DFT results

| Compound | Case | Method | Remark | ¹⁷O quadrupole coupling constant (C_Q) [MHz] | Electric field gradient asymmetry parameter |
|---|---|---|---|---|---|
| reduced-density amorphous InGaZnO<sub>4</sub> (ρ = 4.75 g cm⁻³) | O atom (of a hydroxyl; neighbours Zn at 1.90 Å (which has 4 O), In at 2.15 Å (5 O); H at 0.989 Å; 0.99 Å from the defect) at interstitial H (charge -1; as a hydroxyl; nearest metals Zn at 2.6 Å, In at 2.8 Å, In at 2.8 Å, Zn at 2.9 Å and Zn at 3.1 Å) | HSE06 on r2SCAN geometries | such values missed their lab check; a learned potential made the glass; it may ionize in a larger cell; metals trap two of the electrons, and in HSE06 such forms are almost never as stable as charge +1; the sign means little, as η is near 1 | 5.47 | 0.91 |